Simulation summary

[DFT-LDA] PbN3Br in Pnma, C substituting for N (C_{N}) (site 3 of 3), 1/24 substitution: total spin moment ms of the cell = 1 μ_B, largest atomic spin magnetic moment = 0.321 μ_B
[r²SCAN+rVV10] NaNiO6I in P312, neutral I self-interstitial (I_{i}), 27-atom supercell: total spin moment ms of the cell = 3 μ_B, largest atomic spin magnetic moment = 0.876 μ_B
[HISS] rock-salt CdS, Gd substituting for Cd (Gd_{Cd}), 1/16 substitution (remark: doubtful): total spin moment ms of the cell = 7 μ_B, largest atomic spin magnetic moment = 7.008 μ_B
[DFT (r2SCAN)] K3NaP2O6F2 in P-3m1, neutral F self-interstitial (F_{i}), 42-atom supercell (remark: doubtful): total spin moment ms of the cell = 1 μ_B
[DFT (PBEsol)] RbYTl2Cl6 in R3, neutral Cl vacancy (V_{Cl}) (site 2 of 2), 30-atom supercell: total spin moment ms of the cell = 1 μ_B, largest atomic spin magnetic moment = 0.163 μ_B
[DFT (r2SCAN)] Sc4CoNi3 in P4/mmm, Fe substituting for Ni (site 2 of 2), 1 in 12 (remark: doubtful): total spin moment ms of the cell = 5.548 μ_B
[DFT (r2SCAN)] layered LiNbO2, Ir substituting for Li (Ir_{Li}), dopant: Ir, 5.56%: total spin moment ms of the cell = 2 μ_B, largest atomic spin magnetic moment = 1.398 μ_B
[r²SCAN+rVV10] Cu2Ga2S3Te in C2, As substituting for S (As_{S}) (site 1 of 2), 1/12 substitution (remark: doubtful): total spin moment ms of the cell = 0.273 μ_B, largest atomic spin magnetic moment = 0.057 μ_B
[DFT (PBEsol)] rock-salt SrO in Fm-3m, In substituting for Sr (In_{Sr}), 1/16 substitution (remark: doubtful): total spin moment ms of the cell = 0.917 μ_B, largest atomic spin magnetic moment = 0.273 μ_B
[DFT (r2SCAN)] AuCr4GaS8 in F-43m, neutral S vacancy (V_{S}) (next to 1 Au and 3 Cr), 28-atom supercell (remark: not the ground state; doubtful: the moment doesn't fit the electron count, so bands are partly filled on this k-mesh): total spin moment ms of the cell = 25.65 μ_B, largest atomic spin magnetic moment = 3.243 μ_B
[DFT (r2SCAN)] MgZn3STe3 in Amm2, neutral Mg vacancy, 32-atom cell (remark: doubtful: the moment doesn't fit the electron count, so bands are partly filled on this k-mesh): total spin moment ms of the cell = 1.891 μ_B, largest atomic spin magnetic moment = 0.249 μ_B
[TM] In5Ga2P6As in R3m, neutral In vacancy (V_{In}) (site 1 of 5), 42-atom supercell (remark: doubtful: the moment doesn't fit the electron count, so bands are partly filled on this k-mesh): total spin moment ms of the cell = 0.557 μ_B, largest atomic spin magnetic moment = 0.101 μ_B